Computed values

rhombohedral GeSb2Te4 [R3m, No. 160], sheet, 1 layer thick by DFT (LDA) => cleavage energy Ecl 0.33 J m⁻²
monoclinic ordered HfMo0.5W0.5O5 [Cm, No. 8] by CHGNet 0.3.0 (machine-learned potential) => maximum zone-centre phonon frequency ω_max of the modelled cell 910.1 1/cm, E_mix (ref. HfMoO5 and HfWO5, both Pm) -1.603 meV/atom
YScIn2N4 [Pmmm], neutral N interstitial, 32-atom cell by DFT-PBE => net spin magnetization integrated over the cell 1 Bohr magnetons, largest single-site spin moment (m_max) 0.223 Bohr magnetons
cubic K2CrF6 [Fm-3m] by PBE+U => total magnetic moment per atom 0.22 μ_B/atom